Computed values

Si substituting for C close to the interface between SiO2 and 4H-SiC(1-100) (0.7 Å into the 4H-SiC from interface 1, at a site bonded to 4 Si, Fermi level at the VBM of 4H-SiC, against Si and graphite) was studied in HISS (remark: one site in one model; includes a wider rearrangement of the stack; a charge may be bound only by the small cell; not checked against measurements), where its ΔH_f (q = 0) equals 3.62 eV.
c-CCHCHCHCH/Pt(111) was studied in rev-vdW-DF2 (remark: this method missed its lab check), where its ΔE_form (ref. CH4(g) and H2(g)) equals 5.16 eV.
a near-interface Ga vacancy, Al2O3 on As-terminated (001) In0.5Ga0.5As (2.4 Å into the In0.5Ga0.5As from interface 2, the lower As-terminated (001) face of In0.5Ga0.5As against Al2O3, at a site bonded to 4 As, Fermi level at the VBM of In0.5Ga0.5As, against α-Ga) was studied in r²SCAN (remark: one site in one model; the defect moves or rebonds away from this site; not checked against measurements), where its ΔH_f (q = +1) equals 1.40 eV and its ΔH_f (q = 0) equals 2.24 eV.
Ti(N(CH3)2)3Cp adsorbed on Si-terminated C54-TiSi2(111) precovered with 2.8 (Cp) per nm² (1.82 nm² cell) was studied in RPBE//rev-vdW-DF2 (remark: the same calculation in rev-vdW-DF2 missed its lab check on clean surfaces), where its E_form vs. Ti(N(CH3)2)3Cp(g) equals 0.51 eV.
an O vacancy in amorphous In-Zn oxide (In:Zn = 1:1) (mean over 5 sites with 3 In + 1 Zn around the O site, Fermi level at the conduction band minimum, against ½O2) was studied in HSE06 (remark: a learned potential made the glass; not checked against measurements), where its charged-state formation energy (q = +2) equals 2.27 eV.
CH2 on CH2CHCH2/Rh(111) at a precoverage of 3.0 CH2CHCH2/nm² (1.01 nm² surface supercell) was studied in rev-vdW-DF2 (remark: this method missed its lab check on clean surfaces), where its ΔE_form (ref. CH4(g) and H2(g)) equals 0.80 eV and its change in adsorbate binding energy from the clean surface (positive = weakened, negative = strengthened) equals 0.14 eV.
a missing indium atom near the interface of In0.5Ga0.5As coherently grown on InP(001) (2.2 Å into the In0.5Ga0.5As from interface 1, at a site bonded to 4 As, Fermi level at the VBM of In0.5Ga0.5As, against tetragonal In) was studied in HISS (remark: one site in one model; the defect moves or rebonds away from this site; a hybrid's energy for a metal is a doubtful reference; not checked against measurements), where its ΔH_f (q = +3) equals 2.93 eV, its ΔH_f (q = +2) equals 3.29 eV and its ΔH_f (q = +1) equals 3.07 eV.
Within r2SCAN+rVV10//rev-vdW-DF2, IrCp(CO) adsorbed on Ir(100) (remark: the same calculation in rev-vdW-DF2 missed its lab check; an adsorbate's ring lies on the surface, and has nearly left its metal) is found to have a formation energy ΔE_f with respect to solid iridium and gaseous CH4, H2O and H2 of 5.28 eV.
interstitial H near the interface of amorphous Al2O3 on β-Ga2O3(-201) (0.2 Å into the β-Ga2O3 from interface 1, bonded to 1 O at charge +1, bonded to 3 Al at charge -1, Fermi level at the VBM of β-Ga2O3, against H2 molecules) was studied in r²SCAN (remark: one site in one model; not checked against measurements), where its ΔH_f (q = 0) equals 2.63 eV and its ΔH_f (q = -1) equals 4.63 eV.
Within HSE06, interstitial oxygen in amorphous indium gallium zinc oxide (In:Ga:Zn = 1:2:1) (at a site where it rests at charge 0 as a peroxide ion, with O bonded to In at 2.11 Å, In at 2.21 Å, and O bonded to Zn at 2.03 Å, Zn at 2.21 Å, In at 2.25 Å, Fermi level at the conduction band minimum, against ½O2) (remark: a learned potential made the glass; not checked against measurements, and a related check on crystals missed; one site in one model) is found to have a charged-state formation energy (q = 0) of 0.57 eV and a charged-state formation energy (q = -2) of -0.97 eV.
a near-interface Si vacancy in HfO2/Si(001) (1.7 Å from interface 1 into the Si, upper (001) Si face in contact with HfO2, 4×Si bonds at the site, E_F at Si valence-band top, chemical potential from Si) was studied in HISS (remark: one site in one model; the defect moves or rebonds away from this site; includes a wider rearrangement of the stack; not converged with the cell's size; not checked against measurements), where its ΔH_f (q = 0) equals 2.69 eV.
Within r2SCAN+rVV10, a near-interface V_Se in a-Al2O3/1L WSe2 (1.5 Å into the monolayer WSe2 from interface 2, at a site bonded to 3 W, Fermi level at the VBM of monolayer WSe2, against trigonal Se) (remark: one site in one model; not checked against measurements) is found to have a ΔH_f (q = 0) of 3.07 eV and a ΔH_f (q = -1) of 4.11 eV.
Within rev-vdW-DF2, atomic H adsorbed on Ru/Si-terminated CsCl-type RuSi(110) precovered with 16.5 Ru per nm² (0.97 nm² surface supercell) (remark: this method missed its lab check on clean surfaces; the program warned about an electronic state) is found to have a ΔE_form, H2(g) reference of -0.70 eV and a change in adsorbate binding energy from the clean surface (positive = weakened, negative = strengthened) of -0.47 eV.
cyclo[C(CHCH)CCCHCH] adsorbate on the Al-terminated (100) surface of NiAl was studied in rev-vdW-DF2 (remark: this method missed its lab check), where its ΔE_form (ref. CH4(g) and H2(g)) equals 6.71 eV.
CH3CHOH on N(CH3)2/Mo(110) at a precoverage of 4.5 N(CH3)2/nm² (1.12 nm² surface supercell) was studied in RPBE//rev-vdW-DF2 (remark: the same calculation in rev-vdW-DF2 missed its lab check on clean surfaces; the layer rearranges into a higher form than its reference, and a lower one may exist), where its formation energy w.r.t. CH4(g) + H2O(g) + H2(g) equals 3.63 eV and its change in adsorbate binding energy from the clean surface (positive = weakened, negative = strengthened) equals 1.49 eV.
CH3O(ads) on O-precovered Ru(0001) with an O areal density of 5.9 × 10^14 cm⁻² (1.02 nm² surface supercell) was studied in rev-vdW-DF2 (remark: this method missed its lab check on clean surfaces), where its formation energy w.r.t. CH4(g) + H2O(g) + H2(g) equals 0.63 eV and its change in adsorbate binding energy from the clean surface (positive = weakened, negative = strengthened) equals 0.29 eV.
Hf(cyclo[CCHCHCHCH])(NH) adsorbed on Hf/N-terminated HfN(100) was studied in rev-vdW-DF2 (remark: this method missed its lab check), where its formation energy ΔE_f with respect to solid hafnium and gaseous CH4, NH3 and H2 equals 3.35 eV.
Within r²SCAN, near-interface V_Al, SiO2 on the polar faces of Al0.25Ga0.75N (1.4 Å into the Al0.25Ga0.75N from interface 2, the N face, (000-1), of Al0.25Ga0.75N against SiO2, at a site bonded to 4 N, Fermi level at the VBM of Al0.25Ga0.75N, against fcc Al) (remark: one site in one model; not checked against measurements) is found to have a ΔH_f (q = -1) of 10.03 eV, a ΔH_f (q = -2) of 11.65 eV and a ΔH_f (q = -3) of 14.11 eV.
Within r²SCAN, interstitial H near the HfO2/GaAs(110) interface (0.0 Å into the GaAs from interface 2, the lower (110) face of GaAs against HfO2, bonded to 1 H at charge +1, bonded to 1 Hf at charge -1, Fermi level at the VBM of GaAs, against H2 molecules) (remark: one site in one model; the defect moves or rebonds away from this site; not checked against measurements) is found to have a ΔH_f (q = +1) of 0.09 eV and a ΔH_f (q = 0) of 1.06 eV.
Within optB88-vdW//rev-vdW-DF2, CH3C(CH)OH on Al/Ru-terminated RuAl(110) (remark: the same calculation in rev-vdW-DF2 missed its lab check) is found to have a formation energy w.r.t. CH4(g) + H2O(g) + H2(g) of 2.22 eV.
Within r2SCAN+rVV10//rev-vdW-DF2, Al(dmap)Cl adsorbed on Al-terminated Ni2Al3(10-11) (dmap: 1-dimethylamino-2-propoxide) (remark: the same calculation in rev-vdW-DF2 missed its lab check) is found to have an E_f vs. Al(s), CH4(g), H2O(g), NH3(g), HCl(g) and H2(g) of 0.48 eV.
Within HSE06, interstitial F in amorphous InGaZnO4 (at a site where it rests at charge -1 as a fluoride ion, with F bonded to In at 2.10 Å, Zn at 2.24 Å, In at 2.32 Å, Fermi level at the conduction band minimum, against ½F2) (remark: a learned potential made the glass; not checked against measurements; one site in one model; includes a lasting rearrangement of the glass) is found to have a charged-state formation energy (q = -1) of -3.40 eV.
CH2C adsorbed on the Al/Rh-terminated (110) surface of RhAl precovered with Al at 15.8 nm⁻² (1.01 nm² surface supercell) was studied in rev-vdW-DF2 (remark: this method missed its lab check on clean surfaces; the surface itself rearranges), where its ΔE_form (ref. CH4(g) and H2(g)) equals 2.16 eV and its change in adsorbate binding energy from the clean surface (positive = weakened, negative = strengthened) equals -0.48 eV.
Within optB88-vdW//rev-vdW-DF2, Cu(CH3C(O)CHC(CH2)O) adsorbed on Al/Cu-terminated θ-CuAl2(101) (remark: the same calculation in rev-vdW-DF2 missed its lab check; some starts fell apart, so it may be short-lived) is found to have a formation energy ΔE_f with respect to solid copper and gaseous CH4, H2O and H2 of 3.81 eV.
Within HISS, substitutional N on an O site near the amorphous Al2O3/amorphous InGaZnO4 interface (0.4 Å into the amorphous Al2O3 from interface 2, at a site bonded to 2 Al + 2 In, Fermi level at the VBM of amorphous InGaZnO4, against N2 molecules and O2 molecules) (remark: one site in one model; includes a wider rearrangement of the stack; not checked against measurements) is found to have a ΔH_f (q = +2) of -0.08 eV and a ΔH_f (q = +1) of 2.83 eV.
Within HISS, substitutional La on an Al site near the amorphous Al2O3/amorphous InGa3Zn2O8 interface (0.4 Å into the amorphous InGa3Zn2O8 from interface 1, at a site bonded to 5 O, Fermi level at the VBM of amorphous InGa3Zn2O8, against double hcp La and fcc Al) (remark: one site in one model; not converged with the cell's size; a hybrid's energy for a metal is a doubtful reference; not checked against measurements) is found to have a ΔH_f (q = 0) of 1.53 eV.
SiH2Cl adsorbed on the Si-terminated TaSi2(10-12) surface precovered with 11.8 Si atoms/nm² (1.53 nm² surface supercell) was studied in optB88-vdW//rev-vdW-DF2 (remark: the same calculation in rev-vdW-DF2 missed its lab check on clean surfaces), where its formation energy w.r.t. SiH4(g) + HCl(g) + H2(g) equals -1.73 eV and its change in adsorbate binding energy from the clean surface (positive = weakened, negative = strengthened) equals -0.15 eV.
interstitial O near the interface of orthorhombic Hf0.5Zr0.5O2(100) on amorphous SiO2 (1.2 Å into the amorphous SiO2 from interface 1, bonded to 1 O + 1 Si at charge +2, bonded to 1 Hf + 1 Si at charge -2, Fermi level at the VBM of orthorhombic Hf0.5Zr0.5O2, against O2 molecules) was studied in HISS (remark: one site in one model; includes a wider rearrangement of the stack; the defect moves or rebonds away from this site; its depth differs with its charge; not checked against measurements), where its ΔH_f (q = +1) equals -1.39 eV.
Within HSE06, interstitial H near the a-La2O3/a-SiO2 interface (in a-La2O3 3.1 Å from interface 1, nearest neighbours 1 La + 1 O when q = +1, 3 La when q = -1, E_F set at the a-La2O3 valence-band edge, reference H2 molecules) (remark: one site in one model; not checked against measurements) is found to have a ΔH_f (q = +1) of -3.04 eV and a ΔH_f (q = -1) of 3.62 eV.
oxygen vacancy in amorphous In–W–Zn–O (In:W:Zn = 3:1:2) (averaged over 3 sites with 2 In neighbours around the O site, E_F at the CBM, relative to ½O2) was studied in HSE06 (remark: a learned potential made the glass; not checked against measurements; single trapped electrons weren't searched, and may be lower in hybrids; some of its traps are shallow in r2SCAN, and may ionise in a larger cell; at some sites another trap is over 1 eV lower), where its charged-state formation energy (q = 0) equals 3.69 eV.
F on O's site in amorphous Ga-Zn oxide (Ga:Zn = 1:5) (at an O site originally bonded to Zn at 1.82 Å, Zn at 2.05 Å, Zn at 2.12 Å, Zn at 2.18 Å, Fermi level at the conduction band minimum, against ½F2 and ½O2) was studied in HSE06 (remark: a learned potential made the glass; not checked against measurements; one site in one model), where its charged-state formation energy (q = +1) equals -1.06 eV.
Ni(CH3NC(CH3)NCH2) adsorbed on Ni/Si-terminated NiSi(010) (axes b < a < c) was studied in rev-vdW-DF2 (remark: this method missed its lab check), where its formation energy ΔE_f with respect to solid nickel and gaseous CH4, NH3 and H2 equals 1.92 eV.